crystal; symmetry; system; method; remark; result
CH2NH adsorbate on Co(0001); -; -; rev-vdW-DF2; this method missed its lab check on binding energies; "Gibbs adsorption energy within the harmonic approximation at 200 °C and 10 Pa -0.24 eV; Gibbs adsorption energy within the harmonic approximation at 300 °C and 10 Pa 0.03 eV; Gibbs adsorption energy within the harmonic approximation at 400 °C and 10 Pa 0.30 eV"
In2O3 in the amorphous state; -; "O atom (bonded to 4 In; 2.99 Å from the defect) at an O vacancy (charge 0; the missing O was bonded to 3 In; nearest metals In at 1.7 Å, In at 2.0 Å, In at 2.6 Å, In at 3.8 Å and In at 3.8 Å)"; LAK on r²SCAN geometries; "such values missed their lab check; a learned potential made the glass; it may ionize in a larger cell"; ¹⁷O C_Q -1.67 MHz
amorphous Al2O3 film surface carrying 7.2 fluorine atoms per nm²; -; reaction Al(PMe3)* + PMe3(g) → Al(PMe3)2* at a top Al atom (originally bonded to 2 O and 2 F), 1.11 nm² surface cell; r²SCAN+rVV10; "not checked against measurements; a state may be metastable; crowded by its periodic images; one patch of a glass that a learned potential made; the surface is metastable, as it has a lower form"; reaction energy of the ligand uptake step -0.23 eV
cleavage of the Si(NH2)2–H bond in gas-phase SiH(NH2)2; -; -; PBE0-D3(BJ)//ωB97X-D3(BJ); not checked against measurements; BDE(0 K) 1.77 eV
InGaZnO4 (indium gallium zinc oxide); P2/m; W replacing In next to the Zn vacancy (W_In–V_Zn), Ga and Zn ordered in rows, charge +2, spin 1/2, on the In site with 6 O at a mean 2.19 Å, about C1 symmetry, nucleus: O with 2 Ga at 1.86 to 2.18 Å and 2 Zn at 2.01 to 2.02 Å, 2.55 Å from the atom with the most spin; PBEsol on HSE06 geometries; not fully relaxed; "¹⁷O Fermi contact term -5.74 MHz; anisotropic part b of the ¹⁷O hyperfine interaction (A∥ = a_iso + 2b) -18.0 MHz; electric quadrupole interaction constant eQV_zz/h of O-17 -2.54 MHz; net spin within the atom's Voronoi cell 0.109 electrons"
oxygen vacancy in amorphous In–Ga–Zn–O (In:Ga:Zn = 1:3:2); -; mean over 5 sites with 1 In + 1 Ga + 1 Zn around the O site, Fermi level at the conduction band minimum, against ½O2; HSE06; "a learned potential made the glass; not checked against measurements"; ΔE_f (charge +2) 4.11 eV
dried amorphous SiO2, with strained, exposed Si and 1.4 free OH per nm²; -; "surface Si atom (bonded to 4 O, and to O of the adsorbate; 1.5 Å below the adsorbate-free surface's top heavy atom) beside intact adsorbed iPrOH, coverage 0.69 per nm²"; r²SCAN+rVV10; "one small patch, and a learned potential made the glass; the surface is metastable, as it has a lower form; at best metastable, as a reacted form is lower"; "minimum bond distance r_min(Si–O) 1.68 Å; longest Si–O bond length 1.74 Å; Si–O bond length to the adsorbate 1.82 Å"
reaction Mo(PhEt)* + O* → Mo(cyclo[C(CHCH3)CHCHCHCHCH])* + OH* on Mo(110); -; PhEt: ethylbenzene; harmonic transition-state theory on r²SCAN+rVV10//rev-vdW-DF2; the same calculation in rev-vdW-DF2 missed its lab check on barriers; "lg(k_f/s⁻¹) at 200 °C, site-normalised, unit coverages 0.5; lg(k_f/s⁻¹) at 300 °C, site-normalised, unit coverages 2.6; lg(k_f/s⁻¹) at 400 °C, site-normalised, unit coverages 4.2; log10 of the reverse reaction rate per site in s⁻¹ at unit coverages and 300 °C 7.2"
N_O in amorphous Ga-Zn oxide (Ga:Zn = 2:1); -; at the oxygen site whose three bonds to gallium measured 1.84, 1.86 and 1.89 Å before defect formation; DD-PBE0; "a learned potential made the glass; not checked against measurements, and a related check on crystals missed; one site in one model"; "E_c − ε(1+/1−) 1.81 eV; ε(1+/1−) − E_v 2.36 eV"
cobalt cluster (n = 3) on a bare theta-phase TaN(0001) substrate with an tantalum-terminated surface; -; most stable cluster geometry obtained, surface reaction not included; RPBE; "the same calculation in r2SCAN+rVV10 missed its lab check; its magnetic state differs between methods"; "energy gain per atom on clustering of isolated adatoms (positive if clustering is favourable) -0.04 eV; detachment energy of one atom to an isolated adatom -0.04 eV; energy per metal atom referenced to the bulk phase of the metal -0.04 eV; cohesive energy per atom of the adsorbed cluster, including its bonding to the surface, vs. free atoms (positive = bound) 4.39 eV"
ZrO2 in the polar orthorhombic Pca2_1 phase; -; (111)-oriented film at +1% biaxial strain, lowest unconstrained polarization-switching path found for 32 formula units; r²SCAN+rVV10; "not checked against measurements; the saddle is unconfirmed; may be too low"; polarization switching barrier 30.4 meV per formula unit
In-Ga-Zn oxide (amorphous, 1:2:1 metal atomic ratio); -; Zn atom (bonded to 5 O at 1.94 to 2.13 Å), defect-free quenched configuration #2; LAK on r²SCAN geometries; "such values missed their lab check; a learned potential made the glass"; C_Q (e²qQ/h) of ⁶⁷Zn 23.1 MHz
gaseous Ir(SiH3)(CO)3; -; name: tricarbonyl(silyl)iridium; ωB97M-V//ωB97X-D3(BJ); -; "fraction of the relaxed anion's excess-electron orbital outside the occupied free-atom shells 7 %; RMS orbital radius of the additional electron in the relaxed negative ion 2.3 Å"
gaseous ReCl4⁺; -; triplet, cation of: rhenium tetrachloride; PBE0-D3(BJ)//ωB97X-D3(BJ); the singlet is spin-contaminated, so the true gap is probably about twice this; electronic energy of the singlet state with respect to the triplet state 0.28 eV
individual Mo atom on a free-standing 1H-WSe2 membrane with a defect cut from its upper face by removing one W and three Se atoms bonded to it; -; -; r²SCAN+rVV10; "not checked against measurements; a trap on the path costs more to leave; leaving the opening costs more"; "permeation barrier through the sheet from the upper side, relative to the adsorption site where the atom lands 1.00 eV; penetration barrier from below, relative to the landing site 0.23 eV"
(100)-oriented AlCu surface; C2/m; outer planes as cut: Cu/Al/Al/Cu at depths of 0.0/0.1/0.5/1.3 Å, axes: 12.1 × 4.1 × 6.9 Å; rev-vdW-DF2; not checked against measurements; surface energy per unit area 1.49 J m-2